First-principles data

compound & symmetry & system & functional & remark & result \\
\hline
TiNbC$_2$ & P4/mmm, no. 123 & - & r2SCAN & - & ρλ perpendicular to the c-axis 9.766 10⁻¹⁶ Ω m²; ρλ along the c-axis 9.461 10⁻¹⁶ Ω m² \\
ZnTaTiC & R3m, no. 160 & - & r2SCAN & - & ρλ perpendicular to the c-axis 11.43 10⁻¹⁶ Ω m²; ρλ along the c-axis 12.87 10⁻¹⁶ Ω m² \\
AlRu$_2$Sc$_3$ & P4/mmm, no. 123 & - & PBEsol & - & ρλ perpendicular to the c-axis 9.946 10⁻¹⁶ Ω m²; ρλ along the c-axis 15.12 10⁻¹⁶ Ω m²; Hill-averaged Poisson ratio 0.285; polycrystalline longitudinal sound velocity 5.810 km/s; speed of sound (shear waves, polycrystal) 3.188 km/s; Debye temperature from elastic wave velocities 411.7 K \\
GaZnNi & P4$_2$/mmc, no. 131 & - & PBEsol & - & ρλ perpendicular to the c-axis 9.053 10⁻¹⁶ Ω m²; ρλ along the c-axis 12.52 10⁻¹⁶ Ω m²; Hill-averaged Poisson ratio 0.296; polycrystalline longitudinal sound velocity 5.166 km/s; speed of sound (shear waves, polycrystal) 2.781 km/s; Debye temperature from elastic wave velocities 378.3 K \\
ordered Ti$_{0.75}$Zr$_{0.25}$ & P$\bar{6}$m2, no. 187 & at the lattice parameters of Sc$_3$Zr & r2SCAN & - & ρλ perpendicular to the c-axis 14.68 10⁻¹⁶ Ω m²; ρλ along the c-axis 24.97 10⁻¹⁶ Ω m² \\
VPt & P4/mmm & - & optB86b-vdW & - & ρλ perpendicular to the c-axis 7.807 10⁻¹⁶ Ω m²; ρλ along the c-axis 9.931 10⁻¹⁶ Ω m² \\
CuZrMg & P4/nmm, no. 129 & - & PBEsol & - & ρλ perpendicular to the c-axis 13.49 10⁻¹⁶ Ω m²; ρλ along the c-axis 15.63 10⁻¹⁶ Ω m²; Hill-averaged Poisson ratio 0.255; polycrystalline longitudinal sound velocity 4.865 km/s; speed of sound (shear waves, polycrystal) 2.791 km/s; Debye temperature from elastic wave velocities 350.5 K \\
YSc$_2$ & I4/mmm, no. 139 & - & PBEsol & - & ρλ perpendicular to the c-axis 9.087 10⁻¹⁶ Ω m²; ρλ along the c-axis 16.65 10⁻¹⁶ Ω m² \\
CuNi$_2$Zr & I4/mmm, no. 139 & - & r2SCAN & - & ρλ perpendicular to the c-axis 13.38 10⁻¹⁶ Ω m²; ρλ along the c-axis 12.80 10⁻¹⁶ Ω m² \\
Nb2InC & R-3m & on the lattice of Zr2InC & PBEsol & - & ρλ perpendicular to the c-axis 15.57 10⁻¹⁶ Ω m²; ρλ along the c-axis 12.62 10⁻¹⁶ Ω m² \\
La$_2$PTe & P4/mmm, no. 123 & at the lattice parameters of La$_2$AsTe & PBEsol & - & ρλ perpendicular to the c-axis 20.68 10⁻¹⁶ Ω m²; ρλ along the c-axis 22.09 10⁻¹⁶ Ω m² \\
ZnCoY$_2$C & P4/mmm, no. 123 & - & PBEsol & - & ρλ perpendicular to the c-axis 17.58 10⁻¹⁶ Ω m²; ρλ along the c-axis 7.739 10⁻¹⁶ Ω m²; Hill-averaged Poisson ratio 0.278; polycrystalline longitudinal sound velocity 5.640 km/s; speed of sound (shear waves, polycrystal) 3.129 km/s; Debye temperature from elastic wave velocities 400.5 K \\
AlCuIr$_2$ & P4/mmm, no. 123 & - & r2SCAN & - & ρλ perpendicular to the c-axis 8.332 10⁻¹⁶ Ω m²; ρλ along the c-axis 7.732 10⁻¹⁶ Ω m² \\
IrPd & P4/mmm & - & r2SCAN & - & ρλ perpendicular to the c-axis 5.005 10⁻¹⁶ Ω m²; ρλ along the c-axis 4.862 10⁻¹⁶ Ω m² \\
Ca$_2$SrSi & P4/mmm, no. 123 & at the lattice parameters of SrCa$_2$Ga & r2SCAN & - & ρλ perpendicular to the c-axis 20.47 10⁻¹⁶ Ω m²; ρλ along the c-axis 16.40 10⁻¹⁶ Ω m² \\
InZn$_2$Rh$_3$ & P4/mmm, no. 123 & - & PBEsol & - & ρλ perpendicular to the c-axis 9.776 10⁻¹⁶ Ω m²; ρλ along the c-axis 13.60 10⁻¹⁶ Ω m²; Hill-averaged Poisson ratio 0.309; polycrystalline longitudinal sound velocity 5.287 km/s; speed of sound (shear waves, polycrystal) 2.778 km/s; Debye temperature from elastic wave velocities 382.4 K \\
InAg$_2$Ti & P4mm, no. 99 & - & r2SCAN & - & ρλ perpendicular to the c-axis 12.84 10⁻¹⁶ Ω m²; ρλ along the c-axis 12.67 10⁻¹⁶ Ω m² \\
L11 PtCu & R-3m & - & N12 & - & ρλ perpendicular to the c-axis 6.735 10⁻¹⁶ Ω m²; ρλ along the c-axis 15.34 10⁻¹⁶ Ω m² \\
PdPtRhNb & I$\bar{4}$m2, no. 119 & - & r2SCAN & - & ρλ perpendicular to the c-axis 11.85 10⁻¹⁶ Ω m²; ρλ along the c-axis 9.297 10⁻¹⁶ Ω m² \\
Hf$_2$C & P$\bar{3}$m1, no. 164 & - & PBEsol & - & ρλ perpendicular to the c-axis 11.62 10⁻¹⁶ Ω m²; ρλ along the c-axis 25.54 10⁻¹⁶ Ω m² \\
La3Zn & P4/mmm & - & r2SCAN & - & ρλ perpendicular to the c-axis 11.23 10⁻¹⁶ Ω m²; ρλ along the c-axis 14.59 10⁻¹⁶ Ω m² \\
Ba$_2$Zn$_2$SiAl & P$\bar{6}$m2, no. 187 & - & PBEsol & - & ρλ perpendicular to the c-axis 16.71 10⁻¹⁶ Ω m²; Hill-averaged Poisson ratio 0.281; polycrystalline longitudinal sound velocity 3.877 km/s; speed of sound (shear waves, polycrystal) 2.141 km/s; Debye temperature from elastic wave velocities 236.2 K \\
RuIr & R$\bar{3}$m, no. 166 & - & LDA & - & ρλ perpendicular to the c-axis 3.811 10⁻¹⁶ Ω m²; ρλ along the c-axis 4.285 10⁻¹⁶ Ω m² \\
Zn$_2$Cd$_2$LaBa & P$\bar{3}$m1, no. 164 & - & PBEsol & - & ρλ perpendicular to the c-axis 12.96 10⁻¹⁶ Ω m²; ρλ along the c-axis 36.14 10⁻¹⁶ Ω m²; Hill-averaged Poisson ratio 0.340; polycrystalline longitudinal sound velocity 2.957 km/s; speed of sound (shear waves, polycrystal) 1.456 km/s; Debye temperature from elastic wave velocities 162.9 K \\
AgTiHf$_2$ & P4/mmm, no. 123 & - & r2SCAN & - & ρλ perpendicular to the c-axis 14.07 10⁻¹⁶ Ω m²; ρλ along the c-axis 23.37 10⁻¹⁶ Ω m² \\
Y$_2$SiSe & P4/mmm, no. 123 & - & r2SCAN & - & ρλ perpendicular to the c-axis 40.08 10⁻¹⁶ Ω m²; ρλ along the c-axis 42.77 10⁻¹⁶ Ω m² \\
Zn$_3$NiSc$_2$ & R$\bar{3}$m, no. 166 & - & PBEsol & - & ρλ perpendicular to the c-axis 10.47 10⁻¹⁶ Ω m²; ρλ along the c-axis 11.55 10⁻¹⁶ Ω m²; Hill-averaged Poisson ratio 0.285; polycrystalline longitudinal sound velocity 5.382 km/s; speed of sound (shear waves, polycrystal) 2.953 km/s; Debye temperature from elastic wave velocities 394.4 K \\
AuAlBa$_2$ & P3m1, no. 156 & at the lattice parameters of Ba$_2$MgAu & SG4 & - & ρλ perpendicular to the c-axis 22.78 10⁻¹⁶ Ω m²; ρλ along the c-axis 31.16 10⁻¹⁶ Ω m² \\
ZnSi3 & P-6m2 & - & r2SCAN & - & ρλ perpendicular to the c-axis 4.699 10⁻¹⁶ Ω m²; ρλ along the c-axis 6.150 10⁻¹⁶ Ω m² \\
InPd$_2$Au$_3$ & P$\bar{6}$m2, no. 187 & - & PBEsol & - & ρλ perpendicular to the c-axis 9.131 10⁻¹⁶ Ω m²; ρλ along the c-axis 15.57 10⁻¹⁶ Ω m²; Hill-averaged Poisson ratio 0.397; polycrystalline longitudinal sound velocity 3.639 km/s; speed of sound (shear waves, polycrystal) 1.507 km/s; Debye temperature from elastic wave velocities 198.2 K \\
MgZr$_2$Sc & I$\bar{4}$m2, no. 119 & - & optPBE-vdW & - & ρλ perpendicular to the c-axis 13.02 10⁻¹⁶ Ω m²; ρλ along the c-axis 17.84 10⁻¹⁶ Ω m² \\
LaCuSi & P-6m2 & on the lattice of LaZnSi & r2SCAN & doubtful: the cells may be in different spin or electronic states, so their differences needn't come from the stated change & ρλ perpendicular to the c-axis 21.26 10⁻¹⁶ Ω m²; ρλ along the c-axis 32.04 10⁻¹⁶ Ω m² \\